Computed values

tetragonal yttrium indium nitride YInN2 (110) surface (space group P4/mmm, #123), 9.5 Å thick film by LDA (remark: doubtful: it includes the strain energy of another functional's geometry) → surface energy 1.1 J/m2
tetragonal AgCuSn intermetallic (space group I4/mmm, #139), (100) facet, 6.2 Å thick film by PBEsol (remark: doubtful: the cells may differ in a second way, such as a distortion that only some of them made, so their differences needn't come from the stated change) → surface energy 0.9 J/m2